Calculated properties

According to GGA-PBEsol, hexagonal C1 O1 Sc1 Y1 (P6_3mc, No. 186) (remark: without LO-TO splitting) has a maximum zone-center phonon frequency (no LO-TO splitting) of 632 cm-1. At the GGA-PBEsol level, ε-iron (-1.5% biaxial strain in the (11-20) plane) shows a mean density of states in a window of roughly ±0.2 eV centred on EF of 1.150 states/eV per atom, a Fermi-surface average of vF of 3.855 10⁵ m/s, a strain energy of 9.860 meV/atom and an average in-plane stress (σxx + σyy)/2 (tensile > 0) of -10.77 GPa. According to HISS+SOC, BaInSb (Cmc21) has a calculated band gap of 0.32 eV. According to rVV10, monoclinic niobium disulfide (C2/m, No. 12) has a volume per atom of 19.9 Å³ per atom. At the r2SCAN-L level, BaZnBiH (P3m1) shows a ΔEf of -0.67 eV atom⁻¹. According to PET-OMat-S (machine-learned potential), kesterite Ag2ZnSnTe4 (+0.75% biaxial strain in the (001) plane) has a volume per atom of 33.3 Å³ per atom. According to r2SCAN0, trigonal Se2 Te1 Zn3 (P3m1, No. 156) has a calculated band gap of 2.48 eV. At the rMS-RPBEl level, rhombohedral As2 La1 Ti1 (R-3m, No. 166) shows a ΔEf of -1.18 eV atom⁻¹. According to PET-MAD-S 1.6 (machine-learned potential), monoclinic La1 Lu1 Nb2 O8 (Cm, No. 8) (-2% biaxial strain in the (001) plane) has a strain energy of 7.261 meV/atom and an average in-plane stress (σxx + σyy)/2 (tensile > 0) of -4.411 GPa. At the MS2 level, InGaAl2P4 (R3m) shows a calculated minimum direct band gap of 1.780 eV. According to LDA, Ag2Al2Se3S (C2) has a CBM effective mass of 0.14 m_e. At the HSE level, orthorhombic Hf1 Ta2 W5 (Pmm2, No. 25) shows a ΔEf of 0.18 eV atom⁻¹. At the r²SCAN level, trigonal Mo6 Ta2 Ti1 (P-31m, No. 162) shows a ΔEf of -0.12 eV atom⁻¹. At the GGA-PBEsol level, orthorhombic Hf2 Nb1 Rh6 Zn3 (Immm, No. 71) (remark: without LO-TO splitting) shows a maximum zone-center phonon frequency (no LO-TO splitting) of 223 cm-1. According to r2SCAN+D3(BJ), monoclinic Hf1 Se8 Ta2 Zr1 (C2/m, No. 12) has a volumetric mass density of 7.411 g/cm³, a ⟨dNN⟩ of 2.629 Å, a lattice parameter a of 25.61 Å, a b lattice parameter of 3.627 Å, a cell parameter along the c axis of 6.284 Å and a lattice parameter β (conventional cell) of 104.1 deg. At the LDA level, hexagonal C1 N3 Ta1 Ti3 (P-6m2, No. 187) (remark: doubtful) shows a mean density of states in a window of roughly ±0.2 eV centred on EF of 0.477 states/eV per atom.